Computed values

At the r2SCAN level, GaP (F-43m) with Sc on 3.12% of the Ga sites (7.7×10²⁰ cm⁻³) (periodic array of neutral dopants, at the undoped r2SCAN lattice) (remark: not checked against measurements) shows a mean stress-free linear lattice strain of 0.313 %, a lattice strain Δa/a0 normalised by the number of dopant atoms per unit volume of 4.05 Å³ and a theoretical Eg(strained) − Eg(unstrained) for the dopant-induced lattice strain alone of 0.016 eV.

According to transition-state theory on HSE06-D3(BJ)//r²SCAN+rVV10 with a ωB97M-V cluster correction, the reaction O-Si(SiCl3)Cl2* + tBuOH → O-Si(SiCl3)Cl(OtBu)* + HCl (co-reactant's ligand exchange; following O-H* + Si2Cl6 → O-Si(SiCl3)Cl2* + HCl; the grafted Si is bonded to one O of the surface; SiCl3 = trichlorosilyl) on α-cristobalite SiO2(101) with a single-silanol density of 4.9 nm⁻² (1.63 nm² cell) (remark: r2SCAN+rVV10 missed its lab check on barriers; a higher saddle may lie on the way) has a log10(k/s⁻¹) from the adsorbed state at 100 °C of 3.9, a log10(k/s⁻¹) from the adsorbed state at 200 °C of 5.7, a log10(k/s⁻¹) from the adsorbed state at 300 °C of 6.8 and a log10(k/s⁻¹) from the adsorbed state at 400 °C of 7.7.

At the HSE06-D3(BJ) on r²SCAN+rVV10 geometries level, a single H2O molecule on free-standing monolayer hexagonal BN with a four-atom nanopore centred on a missing N, rimmed by 6 atoms each with one H (in its physisorption well) shows a theoretical occupied–unoccupied gap at the Brillouin-zone centre (74-atom periodic sheet) of 5.32 eV.

According to PBEsol on HSE06 geometries, a Tc-for-Sn substitution in rutile SnO2 (charge +1, spin 1, about C2h symmetry, nucleus: Sn with 6 O at 2.05 to 2.14 Å, 3.73 Å from the atom with the most spin, mean of 4 alike) has a site spin magnetisation (Voronoi-cell integration) of 0.005 electrons.

According to B3LYP-D4/C-PCM with no outer waters, the [Ce(C2H3O2)2(OH)(H2O)3] species in an aqueous medium (distorted dodecahedral, doublet, ligand bound by 4 carboxyl O; ligand, in any protonation state: acetate) has a length of the O–H bond to the most positive H atom of 0.970 Å, a zero-point energy (ZPE) of 472.9 kJ/mol and a CN(Ce) of 8.

At the PBEsol on HSE06 geometries level, Hf on Al's site next to Y on Al's site in alpha-Al2O3 [R-3c] (charge 0, spin 1/2, about C3 symmetry) shows a summed spin population Σρ(Al) of 0.03 electrons, a summed spin population Σρ(Hf) of 0.46 electrons, a summed spin population Σρ(O) of 0.32 electrons and a summed spin population Σρ(Y) of 0.18 electrons.

According to HSE06-D3(BJ)//r²SCAN+rVV10, a neutral Te atom on As's site in clean InAs(110) (1.57 nm² cell) (remark: r2SCAN+rVV10 missed its lab check; its electronic state is in doubt; may include the trapping of the dopant's carrier) has a surface segregation energy referenced to layer 6, negative if favored of -0.87 eV, a subsurface segregation energy from layer 6 to layer 2, negative if favored of -0.27 eV, an energy change on moving the atom from the sixth layer to the third layer of -0.15 eV and a fourth-layer segregation energy, referenced to the sixth layer, negative if favourable of 0.02 eV.

At the RPBE//rev-vdW-DF2 level, acetylacetonate (acac*) → CH3CCHC(CH3)O* + O* over Al-terminated Ni2Al3(10-11) (acac: acetylacetonate) shows an activation energy (Ea) relative to the adsorbed reactant state of 0.35 eV.

At the r²SCAN+rVV10 with HSE06 band edges level, a vanadium-for-Cd substitution in wurtzite CdS [#186] (with the pure elements as reservoirs) (remark: not checked against measurements) shows a formation energy with the Fermi level at midgap of -0.57 eV and a q minimizing the formation energy E_f(q) at EF = Eg/2 above the VBM of 1 e.

At the r²SCAN molecular dynamics level, the recoil ejection of F from the surface of Si0.5Ge0.5(100) (2×1), H-capped on every dimer atom, with 4.9 nm⁻² of the H exchanged for F (kick along the outward normal to the F atom, which has 1 F-Si bond to the surface and is outermost, 1.22 nm² cell at 0 K) (remark: not checked against measurements; may be off, as the trajectory didn't conserve energy well; from the kinematics of one elastic head-on hit from behind, so not a sputtering threshold) shows an E_min for He ions to deliver the threshold recoil of 8.88 eV, an E_min for Ne ions to deliver the threshold recoil of 5.11 eV, an E_min for Ar ions to deliver the threshold recoil of 5.84 eV, an E_min for Kr ions to deliver the threshold recoil of 8.47 eV, an E_min for Xe ions to deliver the threshold recoil of 11.6 eV and a min. e-beam energy for threshold recoil of 42.4 keV.

At the r²SCAN-D4/SMD//B3LYP-D4 level, the aqueous-phase reaction of NH2O⁻ with the hydrogen-terminated Si10 cage that cleaves the SiH2-Si bond at an edge site representing the (100) surface (3 further explicit waters, etchant at 1 mol/L, associative path) (remark: this method missed its lab check; no saddle was found, so a constrained structure stands in for it; in ωB97M-V/SMD it lies below a neighboring minimum, so is no barrier from that side) shows a relative Gibbs energy of the third transition state (Si-O bond formation, 25 °C, separated reactants = 0) of 54.4 kJ/mol.

At the r²SCAN+rVV10 level, a single Pt adatom on monolayer MoTe2 (remark: this method missed its lab check on metal adatoms) shows an adatom binding energy relative to the free atom (negative = bound) of -3.614 eV.

According to r2SCAN, a pair made of a N-for-O substitution and an Y-for-La substitution in A-La2O3 (charge -1, on the O site with 6 La at 2.73 Å) (remark: such values missed their lab check, which had only other elements) has an initial-state La 3d core-level binding energy shift relative to the pristine crystal, averaged over 2 atoms at 3.0 Å from the defect center (lower value of 2 inequivalent site types at that distance) of -0.38 eV, a La 3d BE(defective) − BE(pristine), initial state only, 2-atom mean for the higher-valued of 2 kinds of site at 3.0 Å from the defect centre of -0.27 eV, an initial-state La 3d BE shift vs. pristine bulk (one atom, 4.1 Å from defect center) of -0.20 eV and an initial-state La 3d BE shift vs. pristine bulk (one atom, 4.3 Å from defect center) of -0.18 eV.

At the r2SCAN level, a Zn atom (bonded to 5 O at 1.99 to 2.09 Å) in amorphous gallium-zinc oxide (5:1 Ga:Zn) (defect-free, quenched sample 6) (remark: such values missed their lab check; a learned potential made the glass) shows a nuclear quadrupole coupling constant C_Q of ⁶⁷Zn of 17.0 MHz and an EFG tensor asymmetry of 0.25.

According to r²SCAN+rVV10, the etch step (*Si)2(*SiI)SiI + H2O(g) + H2O(g) → (*Si)2(*SiI)Si(OH) + HI(g) + H2O(g) (H2O replacing I, with a second H2O as the proton's relay) on Si(100)-(2×1), with one I on each dimer atom (1.18 nm² cell) (remark: this method missed its lab check on barriers; a higher saddle may lie on the way; includes the strain of a crowded layer) has an energy barrier from the adsorbed reactants to the transition state of 1.02 eV and a saddle-point energy relative to the separated-reactant asymptote of 0.39 eV.

According to ωB97M-V//ωB97X-D3(BJ), gaseous Y(NEtMe)2(OH) (name: bis(ethylmethylamido)(hydroxo)yttrium) has an energy change of the cation on relaxation from the neutral geometry (with rearrangement) of -0.71 eV and a ΔE_relax (anion, neutral geometry → anion geometry) of -0.20 eV.

At the r²SCAN ΔSCF on r²SCAN+rVV10 geometries level, a Cl atom (in AlCl2; bonded to Al) of reacted AlCl3 (split into AlCl2 (on Hf and O) and Cl (on Hf)) on hydroxylated (001) surface of monoclinic HfO2 with 7.6 bridging OH groups per nm² (coverage 0.95 per nm²) (remark: its lab check passed, but had no case like this; other products may be lower) shows a Cl 2p3/2 binding energy (referenced to the vacuum level of the adsorbate-free surface, calibrated to one measured line) of 203.50 eV.

At the HSE06 on r²SCAN+rVV10 geometries level, polar orthorhombic (Pca21) HfO2 with Al on 6.25% of the cation sites and Mo on 3.12% of the cation sites (stress-free, one quasi-random Hf29Al2MoO64 cell, uniform polarization reversal through the tetragonal structure) (remark: not checked against measurements; the tetragonal structure is distorted) shows a ferroelectric switching barrier of 35.9 meV per formula unit.

At the r²SCAN+rVV10 level, a slab model of the monoclinic Hf0.5Zr0.5O2 (001) surface (P21/c, free-standing, 6 cation layers) (Hf and Zr in alternate planes, 2×1 cell, bare, doped with 1 Y for Hf and 1 interstitial H per 53 Å² cell, dopants in the second cation layer at the face with the lower vacuum level before doping) (remark: not checked against measurements; includes a move of the H to the surface; the k-mesh can miss a band edge) shows an IP (face with the higher vacuum level prior to doping) of 8.11 eV, an ionisation energy at the face with the lower vacuum level before doping of 6.25 eV, an EA on the side with the higher vacuum level before dopant incorporation of 4.23 eV, an EA at the face with the lower vacuum level prior to doping of 2.37 eV and a theoretical Eg (counting any surface states) of 3.88 eV.

According to r²SCAN+rVV10, the reaction Ga(CH3)2* → GaCH3* + CH3* (decomposition of an adsorbed fragment; the group's CH3 moves to a surface Al atom that is three or more bonds from its site, and its Ga atom bonds to a surface As atom that is two bonds from its site) at two bonded surface atoms (Al-CH3 and As-Ga(CH3)2) on otherwise clean AlAs(110) surface (1.36 nm² cell) (remark: this method missed its lab check on barriers) has an activation energy of 0.75 eV and a reverse activation barrier Ea(rev) of 0.27 eV.

At the r²SCAN ΔSCF level, the mean line of the regular Ta atoms inside the electrode in a stack of amorphous Al2O3 sandwiched between TaN(001) electrodes (remark: one small model of the interface; the stack has a lower, rebuilt form) shows a Fermi-referenced Ta 4f binding energy of the solid minus the vacuum-referenced value for TaF5 gas of -11.77 eV.

According to HSE06, an Ir-for-Zr substitution in monoclinic ZrO2 [#14] (charge +3, spin 2, about C1 symmetry, nucleus: Ir with 6 O at 1.86 to 2.00 Å, part of the defect and with the most spin) (remark: transition-metal guests' couplings missed their lab check; the orbital term is left out, and may be large; the isotropic part lacks core polarization; in a test radical the isotropic part was over 25% off the all-electron value) has an anisotropic ¹⁹³Ir hyperfine constant b (A∥ = a + 2b) of 0.62 MHz.

At the RPBE on r²SCAN geometries level, Cu on Al's site in Al [Fm-3m] (remark: not checked against measurements) shows a dissolution energy of Cu, referenced to bulk Cu of -0.22 eV.

According to LAK ΔSCF on r²SCAN geometries, an In atom (with a share of the trapped electrons; neighbours O at 2.20, 2.29, 2.30, 2.37 and 2.38 Å; nearest metal Ga at 2.80 Å; 2.0 Å from the defect) at an O vacancy with one H 3.3 Å away (charge -1; as H on metal; the missing O was bonded to 2 Ga and 1 Zn; the metals nearest to the vacant site are Ga at 1.6 Å, In at 2.0 Å, Ga at 2.2 Å, Zn at 3.3 Å and In at 3.7 Å) in amorphous 10:1:1 indium-gallium-zinc oxide (remark: not checked against measurements; a learned potential made the glass; it may ionize in a larger cell; metals trap two of the electrons, and in HSE06 such forms are almost never as stable as charge +1; includes a lasting rearrangement of the glass; without the cell's charged background, about 0.2 eV higher per unit of positive charge) has an In 3d core-level binding energy shift relative to the In average in the defect-free film of -0.19 eV.

According to LAK on r²SCAN geometries, an O atom (bonded to 1 In and 2 Zn; 2.88 Å from the defect) at an O vacancy holding one H (charge -1; as H on metal; the missing O was bonded to 1 Ga and 2 Zn; nearest metals Zn at 1.4 Å, Ga at 1.8 Å, Zn at 2.0 Å, Zn at 3.4 Å and In at 3.6 Å) in amorphous 1:1:4 indium-gallium-zinc oxide (remark: such values missed their lab check; a learned potential made the glass; it may ionize in a larger cell; metals trap two of the electrons, and in HSE06 such forms are almost never as stable as charge +1) has a ¹⁷O C_Q of 4.43 MHz.

According to optB86b-vdW, AbC CaB-stacked ZrSSe on SnSe2, with ZrSSe ordered Se-Zr-S from the bottom (sites lettered from the bottom, anions in capitals, strained to a common lattice) (remark: not checked against measurements; sensitive to the choice of valence shells) has a stacking energy relative to AbC AbC of 88.33 meV per unit cell and a van der Waals gap (distance between facing atomic planes) of 3.640 Å.

At the RPBE on r²SCAN geometries level, Re interstitial migration in WC [#187] (remark: not checked against measurements) shows an Em in the (001) plane of 1.76 eV, an upper-bound activation energy for migration in three dimensions of 3.81 eV and a formation energy of the highest transition state for Re migration, referenced to bulk Re of 12.92 eV.

At the r²SCAN with HSE06 band edges level, a Bi-for-Mg substitution in sellaite (MgF2) (remark: spin-orbit coupling matters here, and is left out; a charge may not be stable; an unsure finite-size correction; the host's gap may be too narrow) shows a (3−/2−) charge transition level above the VBM of 9.18 eV and a (3−/2−) charge transition level below the CBM of 0.29 eV.

At the PBEsol on r²SCAN+rVV10 geometries level, rutile-phase TiO2 containing 1 La and 1 P in place of Ti atoms per 16 formula units (lowest arrangement found, stress-free, space group P1, the ideal rutile cell's axes a ≤ b) (remark: this method missed its lab check; the rutile cell is partly reconstructed; the rutile cell can't hold a distortion that may lower it) shows a clamped-ion permittivity ε∞,a of 6.22, an ε∞ (E ∥ b) of 6.38 and an ε∞ (E ∥ c) of 7.12.

According to HSE06, a pair made of a Ga-for-Al substitution and an Y-for-Al substitution in AlN (charge +1, spin 1/2, about C1 symmetry, nucleus: Ga with 4 N at 1.90 to 1.97 Å, part of the defect, 1.97 Å from the atom with the most spin) (remark: the isotropic part lacks core polarization) has an isotropic hyperfine parameter a(⁶⁹Ga) of -95.3 MHz and a Ga-69 dipolar hyperfine constant A_dip (A∥ = A_iso + 2A_dip) of 2.66 MHz.

According to LAK ΔSCF on r²SCAN geometries, an added C atom (bonded to 3 W at 2.09 to 2.21 Å and 2 Hf at 2.23 to 2.38 Å; 1.4 Å outside the electrode's outer plane) at C on O's site (1.4 Å outside the electrode's outer plane) in a stack of W(110)/m-HfO2(010)/W(110) MIM stack (remark: atoms' shifts narrowly missed their lab check; one small model of the interface; atoms move off their sites; the oxide's binding energies are probably too high) has a C 1s core-electron binding energy (CEBE) from the Fermi level, with one-line calibration to experiment of 282.45 eV.

At the r²SCAN on HSE06 geometries level, a vanadium-for-Si substitution in 4H-SiC (4H polytype, charge -1, spin 1, on the quasi-cubic site of Si, about C3v symmetry, nucleus: Si with 4 C at 1.85 to 1.91 Å, 3.05 Å from the atom with the most spin, mean of 3 alike) shows a site spin magnetisation (Voronoi-cell integration) of 0.009 electrons.